DFT results

Within LAK, PdSn (space group Pnma) (-1% biaxial strain in the (100) plane) is found to have a density of states N(E) averaged over approximately EF ± 0.2 eV of 0.217 states/eV per atom.

MnFePt6 (space group P4/mmm) was studied in r2SCAN+rVV10, where its density of states N(E) averaged over approximately EF ± 0.2 eV equals 0.629 states/eV per atom, its spin polarisation near the Fermi level equals 6.83 % and its highest spin moment of any atom equals 4.083 μB.

C5WZr4 (space group R-3m) (uniaxial strain ∥ [0001]: +1.5%) was studied in PBEsol, where its density of states N(E) averaged over approximately EF ± 0.2 eV equals 0.235 states/eV per atom, its strain energy per atom equals 3.260 meV per atom and its uniaxial stress σ (positive in tension) equals 5.971 GPa.

rutile O2V (space group P42/mnm) was studied in PBEsol, where its density of states N(E) averaged over approximately EF ± 0.2 eV equals 0.768 states/eV per atom.

B2V3 (space group P4/mbm) (+4.5% [001]/[100] shear strain) was studied in TPSS, where its density of states N(E) averaged over approximately EF ± 0.2 eV equals 0.356 states/eV per atom.

Ti4NbN5 (space group R-3m) (-1.6% uniaxial strain along [0001]) was studied in WC, where its density of states N(E) averaged over approximately EF ± 0.2 eV equals 0.428 states/eV per atom.

Within PBEsol, AlMnPb (space group P4/nmm) is found to have a density of states N(E) averaged over approximately EF ± 0.2 eV of 0.509 states/eV per atom, a spin polarisation near the Fermi level of 8.91 % and a highest spin moment of any atom of 2.278 μB.

MoReSe4 (space group P-6m2) was studied in PBE, where its density of states N(E) averaged over approximately EF ± 0.2 eV equals 0.561 states/eV per atom.